Crystal; Space group; System; Functional; Remark; Result
KIrS2; #166; neutral interstitial S, 28-site supercell, all Δμ = 0 relative to the elemental phases; DFT (PBEsol); -; formation energy 1.82 eV
LaPdBi2; #12; neutral missing Pd atom, supercell of 32 atoms; DFT (PBEsol); -; density of states N(E) averaged over approximately EF ± 0.4 eV 0.576 states/eV per atom
TaW2CrN4; #1; -; DFT (PBEsol); -; "lattice parameter along the a axis 2.848 Å; unit-cell parameter b 4.968 Å; length of lattice vector c 6.267 Å"
(110) CaCuAs surface; #109; film 5.8 angstroms in thickness; HSE06 hybrid DFT; doubtful: it includes the strain energy of another functional's geometry; surface energy per unit area 0.77 J m⁻²